Compound & System & Functional & Remark & Optical transition level for charge 0 → -1 above E$_V$ of 4H-SiC [eV] & Structural relaxation energy after vertical charging, q = 0 to q = -1 [eV] & Optical transition level for charge -1 → 0 above E$_V$ of 4H-SiC [eV] & Structural relaxation energy after vertical charging, q = -1 to q = 0 [eV] & Total mass-weighted displacement, 0/-1 [amu^½ Å] \\
\hline
Si vacancy near the 4H-SiC/nitrided SiO$_2$ interface, polar faces & 1.3 Å into the 4H-SiC from interface 2, the C face, (000-1), of 4H-SiC against nitrided SiO2, at a site bonded to 2 C + 2 N & HSE06 & one site in one model; includes a wider rearrangement of the stack; this method missed its lab check & 2.88 & 0.68 & 1.49 & 0.71 & 1.3 \\